Computed values

F_O in amorphous Ga-Zn oxide (Ga:Zn = 1:5), relative to half a molecule each of F2 and O2, electron chemical potential at the CBM, O site with original nearest neighbours Ga at 1.82, 1.84 Å and Zn at 1.98 Å; r2SCAN (remark: a learned potential made the glass; not checked against measurements; one site in one model); formation energy (charge +1): -0.49 eV
interstitial O in amorphous In-Ga-O with an In/Ga atomic ratio of 1/5, at a site where it rests at charge 0 as a peroxide ion, with O bonded to Ga at 1.89 Å, In at 2.19 Å, and O bonded to Ga at 1.92 Å, Ga at 1.99 Å, Fermi level at the conduction band minimum, against ½O2; r2SCAN (remark: a learned potential made the glass; not checked against measurements, and a related check on crystals missed; a single hole may be bound too weakly; one site in one model; a lower form of another sort isn't counted); formation energy (charge -1): -0.10 eV
interstitial Cl in amorphous In-Ga-Zn oxide (In:Ga:Zn = 4:2:3), at a site where it rests at charge -1 as a chloride ion, with Cl bonded to Zn at 2.62 Å, In at 2.67 Å, Zn at 2.76 Å, In at 2.81 Å, In at 2.97 Å, Fermi level at the conduction band minimum, against ½Cl2; HSE06 (relaxed in HSE06) (remark: a learned potential made the glass; not checked against measurements; one site in one model); formation energy (charge -1): -1.27 eV
interstitial F in amorphous In-Ga-O with an In/Ga atomic ratio of 1/2, site of a twofold-coordinated fluoride anion at charge -1, F–Ga and F–In distances of 1.94 and 2.28 Å respectively, Fermi energy at the conduction band edge, with respect to ½F2; r2SCAN (remark: a learned potential made the glass; not checked against measurements; one site in one model; includes a lasting rearrangement of the glass); formation energy (charge -1): -3.61 eV
substitutional In on an Al site near the amorphous Al2O3/amorphous InGaZn4O7 interface, 0.9 Å into the amorphous Al2O3 from interface 1, at a site bonded to 4 O, Fermi level at the VBM of amorphous InGaZn4O7, against tetragonal In and fcc Al; HSE06 (remark: one site in one model; not converged with the cell's size; a hybrid's energy for a metal is a doubtful reference; not checked against measurements); formation energy (charge +1): 4.05 eV
NHN(ads) on Cu(111); r2SCAN+rVV10//rev-vdW-DF2 (remark: the same calculation in rev-vdW-DF2 missed its lab check); formation energy (against NH3(g) and H2(g)): 3.02 eV
BHOC(CF3)(CHC(CF3)(O))* on Rh(111); rev-vdW-DF2 (remark: this method missed its lab check); formation energy (against BH3(g), H2O(g), CH4(g), HF(g) and H2(g)): 5.65 eV
Ir(CH2CHCH2)(CO)2(ads) on Ir(111); rev-vdW-DF2 (remark: this method missed its lab check); formation energy (against Ir(s), CH4(g), H2O(g) and H2(g)): 4.48 eV
NCCN(ads) on Ru(10-15); RPBE//rev-vdW-DF2 (remark: the same calculation in rev-vdW-DF2 missed its lab check); formation energy (against NH3(g), CH4(g) and H2(g)): 5.03 eV
SiH2F on the Ru/Si-terminated CsCl-type RuSi(110) surface; rev-vdW-DF2 (remark: this method missed its lab check); formation energy (against HF(g), SiH4(g) and H2(g)): -2.52 eV
SiH3 adsorbed on Si-terminated CoSi2(111) precovered with 16.1 Si per nm², 1.12 nm² cell; r2SCAN+rVV10//rev-vdW-DF2 (remark: the same calculation in rev-vdW-DF2 missed its lab check on clean surfaces); formation energy (against SiH4(g) and H2(g)): -0.81 eV; change in adsorption energy from the clean surface (positive if weaker): 0.20 eV
AlH(CH3)2F adsorbed on Al-terminated RuAl(100) precovered with 13.0 F per nm², 1.07 nm² cell; rev-vdW-DF2 (remark: this method missed its lab check on clean surfaces; the surface itself rearranges; the layer rearranges into a higher form than its reference, and a lower one may exist); formation energy (against Al(s), CH4(g), HF(g) and H2(g)): -0.44 eV
c-C(CH2CH3)(SiCl2)CHCHCHCH on NiSi(111) with mixed Ni/Si termination; optB88-vdW//rev-vdW-DF2 (remark: the same calculation in rev-vdW-DF2 missed its lab check); formation energy (against CH4(g), SiH4(g), HCl(g) and H2(g)): 3.09 eV
N_O defect in amorphous InGaZnO4 with a low mass density of 5.24 g cm⁻³, relative to half a molecule each of N2 and O2, electron chemical potential at the CBM, O site with original nearest neighbours Ga at 1.81, 1.86 Å and Zn at 2.00 Å; HISS (remark: a learned potential made the glass; not checked against measurements, and a related check on crystals missed; one site in one model); formation energy (charge -1): 4.31 eV
Mo(HBr)(NH2)Br2 adsorbed on the Mo/N-terminated (001) surface of β-Mo2N; rev-vdW-DF2 (remark: this method missed its lab check; some starts fell apart, so it may be short-lived); formation energy (against Mo(s), HBr(g), NH3(g) and H2(g)): -4.41 eV
MoO adsorbed on Mo(110) precovered with 10.7 O per nm², 1.12 nm² cell; RPBE//rev-vdW-DF2 (remark: the same calculation in rev-vdW-DF2 missed its lab check on clean surfaces; the layer rearranges into a higher form than its reference, and a lower one may exist; an adsorbed state may be short-lived; the layer has a lower arrangement that the search missed); formation energy (against Mo(s), H2O(g) and H2(g)): 1.20 eV; change in adsorption energy from the clean surface (positive if weaker): 1.09 eV
CH2C on Al-terminated Al3Ta(110); rev-vdW-DF2 (remark: this method missed its lab check); formation energy (against CH4(g) and H2(g)): 2.52 eV
H2O/2OH defect from one additional water molecule in amorphous In-Ga-Zn-O (cation composition 1:1:2), at a site beside a void where it rests at charge 0 as two hydroxyls, with O bonded to Ga at 1.91 Å, In at 2.13 Å, and O bonded to Zn at 1.98 Å, In at 2.21 Å, Fermi level at the conduction band minimum, against water vapour; HSE06 (relaxed in HSE06) (remark: a learned potential made the glass; not checked against measurements, and a related check on crystals missed; without dispersion; one site in one model; includes a lasting rearrangement of the glass); formation energy (charge 0): -1.07 eV
oxygen vacancy near the a-HfO2/a-In3GaZn2O8 interface, a-HfO2 side, 3.4 Å from interface 1, site with 3 Hf nearest neighbors, Fermi level at the valence band maximum of a-In3GaZn2O8, O2 molecule reference; HSE06 (remark: one site in one model; not checked against measurements); formation energy (charge 0): 6.02 eV
an O vacancy in amorphous In-Zn oxide (In:Zn = 2:1), mean over sites, Fermi level at the conduction band minimum, against ½O2; HISS (remark: a learned potential made the glass; not checked against measurements; some of its traps are shallow in r2SCAN, and may ionise in a larger cell); formation energy (charge 0): 3.54 eV
Al(CH3CH(CH3)O) adsorbed on Al-terminated Al3Ti(110); RPBE//rev-vdW-DF2 (remark: the same calculation in rev-vdW-DF2 missed its lab check); formation energy (against Al(s), CH4(g), H2O(g) and H2(g)): 1.68 eV
cyclo[CH(Si)CHCHCHCH] adsorbed on Si-terminated ZrSi2(021) (axes c < a < b); RPBE//rev-vdW-DF2 (remark: the same calculation in rev-vdW-DF2 missed its lab check); formation energy (against SiH4(g), CH4(g) and H2(g)): 6.22 eV
Rh(CH2CHCH2)2(CH2CCH2) adsorbed on Si-terminated MnP-type RhSi(011) (axes b < a < c); r2SCAN+rVV10//rev-vdW-DF2 (remark: the same calculation in rev-vdW-DF2 missed its lab check); formation energy (against Rh(s), CH4(g) and H2(g)): 8.96 eV
P2 adsorbed at the Ni-terminated (100) face of δ-Ni2Si, with axes b < a < c; rev-vdW-DF2 (remark: this method missed its lab check); formation energy (against PH3(g) and H2(g)): -2.17 eV